Simulation summary

r²SCAN+rVV10 run on La5Ga2Bi2 [Cmce] finished: average net Bader charge per La atom = 1.32 e, average net Bader charge per Ga atom = -1.68 e, average net Bader charge per Bi atom = -1.61 e
DFT (r2SCAN) run on monoclinic CaLaGa3OS6 [P21] finished: electron effective mass at 23° from the a axis = 0.76 mₑ, effective electron mass in the b direction = 0.90 mₑ, conduction-band effective mass at 10° from [101] = 1.2 mₑ